formula	case	functional	remark	result
SiO2 on 3C-SiC(001)	mean line of the regular Si atoms inside the amorphous SiO2 in a stack	PBEsol ΔSCF on HSE06 geometries	one small model of the interface; the frozen core made Si's shifts 12% too large in test molecules; includes this model's interface dipole	core-level Si 2p binding-energy shift (relative to the mean line inside the 3C-SiC) 2.37 eV
rutile tin dioxide	Ga_{Sn}, charge +1, spin 1, about C2v symmetry, nucleus: Ga with 6 O at 1.90 to 2.21 Å, part of the defect, 2.21 Å from the atom with the most spin	HSE	the isotropic part lacks core polarization	smallest-magnitude principal value of the ⁶⁹Ga hyperfine tensor -25.8 MHz; gallium-69 hyperfine parameter along the principal axis of second-strongest coupling -27.1 MHz; gallium-69 hyperfine parameter along the principal axis of strongest coupling -28.2 MHz
gaseous In(NEtMe)3	name: tris(ethylmethylamido)indium	ωB97M-V without VV10//ωB97X-D3(BJ)	-	dipole moment μ 0.92 D
an adlayer of Me-amd on Rh(111)	1.57 nm² cell, Me-amd: N,N'-dimethylacetamidinate	r2SCAN+rVV10//rev-vdW-DF2	not checked against measurements; the slab's lower magnetic state isn't used	average formation energy per adsorbate at a coverage of 0.6 nm⁻², relative to gas-phase CH4, NH3 and H2 3.26 eV; average formation energy per adsorbate at a coverage of 1.3 nm⁻², relative to gas-phase CH4, NH3 and H2 3.31 eV; average formation energy per adsorbate at a coverage of 1.9 nm⁻², relative to gas-phase CH4, NH3 and H2 3.34 eV; average formation energy per adsorbate at a coverage of 2.5 nm⁻², relative to gas-phase CH4, NH3 and H2 3.38 eV; average formation energy per adsorbate at a coverage of 3.2 nm⁻², relative to gas-phase CH4, NH3 and H2 3.50 eV; average formation energy per adsorbate at a coverage of 3.8 nm⁻², relative to gas-phase CH4, NH3 and H2 3.73 eV